With LAK on r2SCAN geometries, we obtain for Cd-doped Ge (Fd-3m, 3.4×10²⁰ cm⁻³, 0.781 at.% substitutional Cd) (neutral dopants on a regular lattice, r2SCAN cell of the dopant-free crystal, SOC off, L valley used for the CBM) (remark: not checked against measurements; its carriers are neither clearly free nor bound) an energy of the zone-centre electron valley measured from the conduction-band edge, without doping of 0.032 eV, a Gamma-valley energy shift with respect to the CB edge due to doping of -0.005 eV, an energy of the conduction-band valley 0.81 of the way from the zone centre to X in the undoped crystal, measured from the conduction-band edge of 0.300 eV and a doping-induced change in the Δ-valley energy (k = 0.81 ΓX) relative to the conduction band edge of 0.002 eV.
With r2SCAN+rVV10, we obtain for a Si atom (in C3H9Si; bonded to 3 C, and to Al of the surface) of the adsorbed product of the step SiHMe3 → SiMe3* + H* on adsorbate-free Al (111) facet (surface coverage 0.91 nm⁻²) (remark: the product may have lower forms) a d(Si–C) of 1.88 angstrom, a Si(adsorbate)-Al(surface) bond distance of 2.53 angstrom and a height along the surface normal, measured from the adsorbate-free slab's topmost heavy atom of 2.8 angstrom.
With PBEsol ΔSCF on r2SCAN+rVV10 geometries, we obtain for a B atom (bonded to 3 Cl, and to F of the surface) of intact adsorbed BCl3 on AlN(0001), with three F for every four top Al atoms (coverage 1.00 per nm²) (remark: not checked against measurements; the slab has an unscreened polarization field; a bond of the surface opens) a B 1s chemical shift referenced to the boron atom bonded to 3 Cl in the free BCl3 molecule of 0.42 eV.
With HSE06, we obtain for N-on-O substitution near the SiO2/polar Al0.25Ga0.75N interfaces (depth 1.2 Å in a-SiO2 from interface 2 with the N face (000-1) of Al0.25Ga0.75N, site with 2 Si neighbours) (remark: one site in one model; this method missed its lab check) an isotropic N-14 hyperfine coupling constant of the atom with the largest spin density, charge state 0 of 33.6 MHz.
With DD-PBE0 on HSE06 geometries, we obtain for the carbon-carbon pair (C_{O}–C_{O}) in α-aluminum oxide (charge -1, spin 1/2, about C1 symmetry, nucleus: O with 4 Al at 1.83 to 2.10 Å, 3.56 Å from the atom with the most spin) an isotropic ¹⁷O hyperfine constant A_iso of -9.93 MHz, an electron–nuclear dipolar coupling constant T for ¹⁷O (A∥ = A_iso + 2T) of -1.81 MHz and a Voronoi spin population of the atom of 0.012 electrons.
Calculations on a surface Ir atom (bonded to 9 Ir, and to P of the adsorbate; 1.0 Å below the adsorbate-free surface's top heavy atom) beside intact adsorbed PCl3 on Ir(111), with a quarter layer of O in fcc hollows (2×2) (coverage 0.98 per nm²) with r2SCAN ΔSCF on r2SCAN+rVV10 geometries (remark: its lab check passed, but had no case like this; at best metastable, as a reacted form is lower) yield an Ir 4f7/2 core-level binding energy relative to EF (calibrated against one experimental peak) of 60.68 eV, an Ir 4f7/2 binding energy shift relative to the substrate peak of -0.13 eV, an initial-state Ir 4f7/2 chemical shift referenced to the substrate signal of -0.43 eV and a screening component of the substrate-referenced iridium 4f7/2 binding-energy shift of 0.30 eV.
With transition-state theory on HSE06-D3(BJ)//r2SCAN+rVV10, we obtain for the reaction H2(g) + C2H5* → H* + C2H6(g) (exchange with a surface group; the molecule's H atom bonds to the surface group's C atom, and the rest of the molecule stays on the surface) at a surface In atom on otherwise H-covered InN(0001) (H on three top atoms in four, a neighbouring In bears H, 1.30 nm² cell) (remark: not checked against measurements) a log₁₀ of the rate of crossing the barrier from the gas, per free site, in s⁻¹, at p = 1 Torr and T = 400 °C of -2.6, a log₁₀ of the rate of crossing the barrier from the gas, per free site, in s⁻¹, at p = 1 Torr and T = 550 °C of -1.5 and a log₁₀ of the rate of crossing the barrier from the gas, per free site, in s⁻¹, at p = 1 Torr and T = 700 °C of -0.7.
Calculations on a Ga atom (bonded to 4 O; 3.56 Å from the defect) at an O vacancy holding one H (charge -1; as H on metal; the missing O was bonded to 4 In; nearest metals In at 2.2 Å, In at 2.3 Å, In at 2.5 Å, In at 2.6 Å and Ga at 3.5 Å) in amorphous 3:1:1 indium-gallium-zinc oxide with LAK on r2SCAN geometries (remark: such values missed their lab check; a learned potential made the glass; it may ionize in a larger cell; metals trap two of the electrons, and in HSE06 such forms are almost never as stable as charge +1; the sign means little, as η is near 1) yield a gallium-71 quadrupolar coupling C_Q of 24.9 MHz.
Calculations on an In atom (bonded to 6 O; 3.40 Å from the defect) at interstitial H (charge -1; as a hydroxyl; nearest metals Zn at 2.4 Å, In at 2.6 Å, In at 2.7 Å, Ga at 2.9 Å and Zn at 2.9 Å) in amorphous 1:1:2 indium-gallium-zinc oxide with r²SCAN (remark: such values missed their lab check, which had only other elements; a learned potential made the glass; it may ionize in a larger cell; metals trap two of the electrons, and in HSE06 such forms are almost never as stable as charge +1; includes a lasting rearrangement of the glass; the sign means little, as η is near 1) yield a quadrupole coupling constant C_Q of ¹¹⁵In of 213 MHz and a η (EFG) of 0.98.
Calculations on the recoil ejection of HCl from the surface of reconstructed a-SiO2 surface with free OH groups, further modified with 2.8 HCl per nm² (centre-of-mass kick of 0.7143 eV on HCl away from the surface along its normal, not covalently bonded, Cl lying 1.35 Å below the highest atom, 1.45 nm² cell, 0 K, single run) with r2SCAN molecular dynamics (remark: a learned potential made the glass) yield a potential energy change ΔV at 26.8 fs along the trajectory of 0.04 eV, a potential energy change ΔV at 53.8 fs along the trajectory of 0.09 eV, a potential energy change ΔV at 83.8 fs along the trajectory of 0.15 eV, a potential energy change ΔV at 115.3 fs along the trajectory of 0.23 eV, a potential energy change ΔV at 149.8 fs along the trajectory of 0.31 eV and a potential energy change ΔV at 187.3 fs along the trajectory of 0.35 eV.
With B3LYP-D4/C-PCM, we obtain for the fourth transition structure for aqueous-phase cleavage of Si-O in SiF3-OSi(OH)3 by H3PO4, as a cluster model of SiO2 (1 further explicit water, etchant at 1 mol/L, associative path; at this point: Si-O breaks) a d(Si–O) for the bond to the leaving group of 3.210 angstrom and an imaginary-mode frequency νi (magnitude) of 44 cm⁻¹.
With r2SCAN+rVV10, we obtain for an unsupported (010) nanosheet comprising 6 cationic layers of orthorhombic Pbcn-Hf0.5Zr0.5O2 (4.9 x 5.7 x 5.2 Å reference cell for hkl, interleaved Hf and Zr planes, top and bottom surfaces each with 1 H2O adsorbed per 26 Å² cell) (remark: not checked against measurements; it may have no barrier to the lower form; only metastable) a tensile (+) or compressive (−) surface stress along the cell's 4.95 Å axis of 1.37 N/m, a surface stress τ transverse to the 4.95 Å unit-cell edge (τ > 0 tensile) of 2.49 N/m and a shear surface stress along the 4.95 Å cell edge (absolute value) of 3.00 N/m.
With RPBE//rev-vdW-DF2, we obtain for c-C(O)CHCH2CHCHCHCHCH/Rh(100) (remark: the same calculation in rev-vdW-DF2 missed its lab check) a formation energy w.r.t. H2O(g) + CH4(g) + H2(g) of 9.79 eV.
With r2SCAN with HSE06 band edges, we obtain for interstitial sodium in Al3InP4 [#215] (ordered alloy, at the chemical-potential limit that minimizes the defect formation energy, μ_Na = -0.6 eV referenced to the element) (remark: a lower state may be missing; not checked against measurements) a formation energy in the +1 charge state with the Fermi level at the valence band maximum of 0.19 eV and a defect formation enthalpy with the Fermi energy at midgap of 1.39 eV.
Calculations on the gas-phase reaction Ru(chd)(CO)2 + Si(OH)(NH2)3 → RuH(OSi(NH2)3)(chd)(CO)2 (second reactant: a molecular model of a silanol on nitride; surface modeled: silicon nitride; chd: 1,3-cyclohexadiene) with PBE0-D3(BJ)//ωB97X-D3(BJ) (remark: not checked against measurements; the new group bends back onto the metal, which a surface may not allow) yield a ΔHr(T = 298 K) of -52.4 kJ mol⁻¹.
With rev-vdW-DF2, we obtain for the formation of 2 NH2* from N2H4* on Mo(110) at a precoverage of 3.6 PF3 nm⁻² (supercell area of 1.12 nm²) a N–N distance at the transition state (breaking bond) of 1.85 angstrom, a rigid-slab imaginary frequency at the first-order saddle point, given as a positive number of 538 cm⁻¹, a transition-state net Bader charge of the adsorbate of -0.11 e and a ΔZPE‡ (forward) of -0.12 eV.
With HSE06, we obtain for the vacancy-beryllium pair (v_{Ga}–Be_{Ga}) in alpha-gallium nitride (charge -1, spin 3/2, about C1 symmetry, nucleus: N with 1 Be at 1.76 Å and 2 Ga at 1.93 Å, with the most spin) a local p-channel spin population (PAW-sphere projection) of 0.547 electrons.
With r2SCAN+rVV10, we obtain for the reaction Ge-Ge + H2 → Ge-H + H-Ge of one molecule with one Ge-Ge bond in GeSe glass (at one 2.5 Å bond picked for a low product, with the attacked Ge bonded to 3 Se and 1 Ge, and the leaving Ge to 4 Ge at angles of 82°, 107° and 112° to the bond, at the transition state) (remark: a learned potential made the glass) a wavenumber of the imaginary mode with the remaining glass immobilised of 665 cm⁻¹, a distance between the attacked and leaving Ge atoms of 3.19 angstrom, a Ge(attacked)–H(attacking, from the molecule) distance of 1.99 angstrom, a r(attacking H···transferred H) of 0.84 angstrom and a distance between the leaving Ge and the transferred H of 2.21 angstrom.
With LAK with a full core hole on r2SCAN geometries, we obtain for an O atom (neighbours In at 2.19 Å (which has 6 O), In at 2.20 Å (5 O), In at 2.25 Å (6 O), In at 2.30 Å (6 O); 2.02 Å from the defect) at an O vacancy (charge +2; the missing O was bonded to 2 In and 2 Ga; nearest metals Ga at 2.3 Å, Ga at 2.3 Å, In at 2.4 Å, In at 2.4 Å and In at 3.6 Å) in amorphous ternary oxide containing indium and gallium in a mole ratio of 2 to 1 (broadening width 1 eV, energies corrected to reproduce the experimental peak in ZnO) (remark: not checked against measurements; a learned potential made the glass) an O K-edge absorption cross section at the 1st of 2 peaks of 1.36 Mb and an O K-edge absorption cross section at the 2nd of 2 peaks of 0.66 Mb.
Calculations on BH3* → BH2* + H* on acac-precovered Ru(10-15) (1.8 acac/nm²) (1.69 nm² cell, acac: acetylacetonate) with harmonic transition-state theory on optB88-vdW//rev-vdW-DF2 (remark: the same calculation in rev-vdW-DF2 missed its lab check on clean surfaces' barriers; the barrier may be too high, as the path starts above the reactants' lowest state) yield a log10 kf(200 °C) in s⁻¹ of 9.0, a log10 kf(300 °C) in s⁻¹ of 9.8, a log10 kf(400 °C) in s⁻¹ of 10.3 and a log10 of the reverse reaction rate per site in s⁻¹ at unit coverages and 300 °C of 4.6.
Calculations on an O atom (bonded to 2 In and 2 Zn; 3.00 Å from the defect) at interstitial H (charge -1; as H on metal; nearest metals Zn at 1.7 Å, In at 2.0 Å, Zn at 2.8 Å, In at 3.3 Å and Zn at 3.4 Å) in amorphous In-Ga-Zn oxide (In:Ga:Zn = 1:1:4) with r²SCAN (remark: not checked against measurements; a learned potential made the glass; usually not the lowest form at this charge; without the cell's charged background, about 0.2 eV higher per unit of positive charge; with the core hole its sign may differ) yield a ΔEB(O 1s, initial state) with respect to the pristine-film O average of -0.28 eV and a change in the atom's initial-state O 1s binding energy on introducing the defect of -0.07 eV.
With rev-vdW-DF2//r2SCAN+rVV10, we obtain for a neutral In atom on Si's site in clean Si(001)-2×1, calculated in a cell of four dimers (1.18 nm² cell) (remark: r2SCAN+rVV10 missed its lab check; may include the trapping of the dopant's carrier) a segregation energy from the ninth to the sixth atomic layer, negative if favourable of -0.05 eV.
Calculations on an O atom (neighbours Ga at 1.92 Å (which has 4 O), Zn at 2.13 Å (4 O), In at 2.14 Å (6 O), In at 2.16 Å (5 O); 3.77 Å from the defect) at an O vacancy holding two H (charge 0; as two H on metals; the missing O was bonded to 2 Ga and 1 Zn; nearest metals Ga at 1.8 Å, Ga at 2.4 Å, Zn at 2.6 Å, Ga at 3.0 Å and Ga at 3.6 Å) in amorphous In-Ga-Zn oxide (In:Ga:Zn = 1:4:1) with r²SCAN (remark: not checked against measurements; a learned potential made the glass; includes a lasting rearrangement of the glass; with the core hole its sign may differ) yield a ΔEB(O 1s, initial state) with respect to the pristine-film O average of 0.53 eV and a change in the atom's initial-state O 1s binding energy on introducing the defect of 0.65 eV.
Calculations on SiH3N(CH3)2* → N(CH3)2* + SiH3* on C54-TiSi2(111) (Si-terminated) with 17.6 Ti/nm² preadsorbed (supercell area of 1.36 nm²) with optB88-vdW//rev-vdW-DF2 (remark: the same calculation in rev-vdW-DF2 missed its lab check on clean surfaces' barriers; the program warned about an electronic state; an adsorbed state may be short-lived; it may split as it lands) yield an activation energy (Ea) relative to the adsorbed reactant state of 0.18 eV.